DFT results

am-InGaZnO4, O atom (bonded to 2 In and 2 Ga; 3.67 Å from the defect) at an O vacancy holding one H (charge +1; as H on metal; the missing O was bonded to 3 In and 1 Zn; nearest metals Zn at 1.9 Å, In at 2.0 Å, In at 2.4 Å, In at 2.4 Å and Ga at 3.5 Å) / r2SCAN meta-GGA (remark: not checked against measurements; a learned potential made the glass; without the cell's charged background, about 0.2 eV higher per unit of positive charge; with the core hole its sign may differ) / O 1s binding energy shift without final-state effects, relative to the O average in the defect-free film: 0.62 eV / initial-state oxygen 1s core-electron binding energy minus that of the same atom without the defect: 0.02 eV